First-principles data

According to r²SCAN, Ca3ScIn4 [P4/mmm] has a maximum ρλ over the transport axes of 20.5 ×10⁻¹⁶ Ω m². According to r²SCAN, Au<sub>2</sub>AgCuMg<sub>2</sub>Sc<sub>2</sub> [P-4m2] has a maximum ρλ over the transport axes of 10.8 ×10⁻¹⁶ Ω m².